At the QSGW with the vertex level, LaRhS3 (space group Pnma) shows a bandgap E_g (QSGW + vertex) of 1.28 eV and a smallest direct gap in vertex-corrected quasiparticle self-consistent GW of 1.33 eV.
At the r²SCAN level, ZrNiSn half-Heusler shows a LTC in the direction of easiest heat flow at 300 K from the phonon Boltzmann equation at the r2SCAN level of 17.87 W/m·K and a lattice thermal conductivity enhancement on isotopic purification at 300 K (r2SCAN) of 11.54 %.
At the HSE level, Zn3BeTe4 (space group I-42m) (temperature: 300) shows a c-axis lattice thermal conductivity at 300 K from the Boltzmann transport equation with HSE06 of 13.32 W/m·K.
According to r²SCAN, FeCo₂ (space group P4/mmm) has a formation enthalpy of -0.14 eV atom⁻¹.
At the r2SCANh, of the electrons alone, at long wavelengths level, Al₄TiO₈ (space group C2/m) shows a birefringence of 0.152 and a real part of the refractive index of 1.832.
At the a photodiode's simulation (drift-diffusion, with HSE06's gap and AMSET on r2SCAN's bands) level, SrYCuS₃ (space group Pnma) (wavelength: 220, thickness: 2000, diameter: 50, bias: 3, gap: HSE06, bands: semilocal) shows a photodetector bandwidth of 1.29 GHz, a quantum efficiency under 220 nm illumination of 100 %, an efficiency-bandwidth product of 1.29 GHz and a photodiode saturation current density of 80.2 A/cm².
At the phonons at Γ and the response to a field (r2SCAN+rVV10) level, cinnabar-type HgSe (space group P3221) (temperature: 600, carriers: electrons, doping: 19) shows an ε_s (AMSET input) of 23.1 and an effective polar phonon energy of 12 meV.
According to HSEsol, Mg2GaSbO6 (space group R3) has a theoretical band gap of 5.25 eV.
At the r2SCAN+rVV10 level, the (011) surface of La3BiO7 (space group Cmcm) shows an ionization potential of 5.75 eV.
At the r²SCAN level, Ca2PrRh (space group Pnma) shows an energy width of the hyperbolic regime of 0.00 eV, a C* of 1, a lightness in CIE L*a*b* colour space of 78, an a* of 1, a b* (yellowness/blueness) of 1 and a lowest of the three principal plasma energies of 1.45 eV.
At the r2SCANh level, K2PbO3 (space group Cmc21) (remark: without LO-TO splitting) shows a highest optical phonon frequency at Γ of 612 cm⁻¹.
At the r2SCAN+U level, Zn2MnTa2O8 (space group C2/c) shows a largest atomic magnetic moment of 4.24 μ_B, a magnetic polarization J of 0.00 T and an energy of the lowest non-ferromagnetic order relative to the ferromagnetic state of -5 meV per magnetic atom.
According to r²SCAN, the (11-1) surface of RhSbAs (space group P21/c) has a γ_surf of 1.28 J m⁻².
According to r²SCAN, Sr₄Ga₂O₇ (space group P2₁/c) has a net magnetization of 0.00 Bohr magnetons per atom.
According to r2SCAN's bands fitted to HSE06's (with spin-orbit coupling), Cd2SeS (space group R3m) has an electronic band gap used (HSE06 hybrid functional, spin-orbit effects included) of 1.60 eV.
At the PBEsol, with the gap widened to HSE06's level, RbAgO₂ (space group Cmcm) shows an electronic dielectric constant with a scissor shift to the HSE06 band gap of 3.3 and a static permittivity ε_s (HSE06-corrected band gap) of 6.2.
At the phonons alone in PBEsol, at 300 K level, Zr₂Si (space group I4/mcm) shows an electron MFP at 300 K of 9.5 nm.
At the Boltzmann equation in r2SCAN level, Ba₂La₂MgTi₃O₁₂ (space group P1) shows a fractional contribution of intermode tunnelling to κ_ph at T = 300 K from the phonon Boltzmann equation in r2SCAN of 50.83 %, a ratio of maximum to minimum directional lattice thermal conductivity at 300 K from the Boltzmann transport equation with the r2SCAN functional of 1.27, a worst-direction phonon thermal conductivity k_ph at 300 K (Boltzmann transport, r2SCAN) of 1.47 W/m·K, an average relative linewidth ⟨Γ/ω⟩ at 300 K from the r2SCAN phonon Boltzmann equation of 5.78 % and an average κ_L (r2SCAN, 300 K) of 1.64 W/m·K.
At the r2SCAN+rVV10 level, the (101) surface plane of Cu₂BeGeTe₄ (space group I4̄) shows a γ_surf of 0.59 J m⁻².
At the r2SCAN, with independent particles level, Hf3Ti2Al3 (space group R-3m) shows a film k at 365 nm of 2.87 and a refractive index n of the film at 365 nm of 2.37.
According to r²SCAN, AgCrF4 (space group P21/c) has a wavenumber of the most intense infrared absorption band of 524 cm⁻¹, an I_IR of the most intense line of 459 km/mol per formula unit, a total IR intensity per unit volume of 24.29 km/mol per Å³, a fraction of the total IR intensity in the strongest line of 24 % and a highest zone-centre vibrational wavenumber excluding the longitudinal-optical (LO) shift of 623 cm⁻¹.
According to r2SCAN+rVV10, Ti3Mn (space group Fm-3m) has a net magnetization of 0.32 Bohr magnetons per atom.
According to Boltzmann equation in r2SCAN+U, Cu₂FeO₄ (space group Imma) has a coherence fraction κ_C/κ_L at 300 K (r2SCAN+U, BTE) of 13.00 % and a r2SCAN+U average phonon linewidth-to-frequency ratio at 300 K of 3.0 %.
According to anisotropic Eliashberg theory in r2SCAN, Ba₇Pd₅ (space group C2/m) has a T_c (anisotropic Eliashberg, r2SCAN, any SOC correction included) of 0.0 K.
At the r²SCAN level, L12 Ti₃Al shows a formation enthalpy of -0.27 eV atom⁻¹. Experimentally, Ti3Al (P63/mmc) has a formation enthalpy of -23.5 kcal/mol (298 K).
At the Boltzmann equation in the hybrid HSE06 level, CaBi₂Ta₂O₉ (space group Cmc2₁) shows a ratio of coherences' conductivity κ_C to total lattice thermal conductivity at 300 K (Boltzmann equation, HSE06) of 38.86 %, a HSE06 anisotropy ratio (max/min) of the lattice thermal conductivity at 300 K of 2.18, a smallest principal value of the lattice thermal conductivity tensor at 300 K (HSE06) of 0.92 W/m·K, a mean fractional phonon linewidth ⟨Γ/ω⟩ at T = 300 K from HSE06 of 4.2 % and a direction-averaged lattice thermal conductivity κ_lat at 300 K from the HSE06 phonon BTE of 1.61 W/m·K.
At the r²SCAN level, the (111) surface of MnCo2Ga3 (space group P4/mmm) shows a workfunction of 4.50 eV.
According to r²SCAN, Ca2ScNi7P3 (space group I-4m2) has a r2SCAN resistivity of a square wire of width 8 nm at 300 K, including any spin-orbit correction of 38.8 uOhm cm, an electron Drude lifetime τ_D at T = 300 K from r2SCAN, with spin–orbit correction if any of 16.3 fs, a r2SCAN Ziman electron-phonon resistivity at 77 K, SOC-corrected where applicable of 5.71 uOhm cm, a ħω_p (r2SCAN, incl. any SOC correction) of 2.69 eV, a phonon-limited TCR at 300 K of 0.378 % per K and a resistivity anisotropy ρ_max/ρ_min (r2SCAN, with any spin-orbit correction) of 8.07.
At the r2SCAN+rVV10 level, the (023) surface plane of CIF₃ (space group Cmce) shows a γ_surf of 0.11 J m⁻².
At the strained cells' levels (r2SCAN, without spin-orbit coupling) level, Ag2CdGeS4 (space group Pmn21) (temperature: 600, bands: hse06, carriers: electrons, doping: 19) shows a CBM deformation potential E_def of 4.9 eV.
At the DD-RSH-CAM level, MgCN₂ (space group R3̄m) shows a theoretical band gap of 6.69 eV.
At the r2SCAN+rVV10 level, Sr₂PrInSe₅ (space group Cmc2₁) shows a density ρ of 5.39 g/cc and a signed distance to the hull of all other phases (positive above) of 28 meV per atom.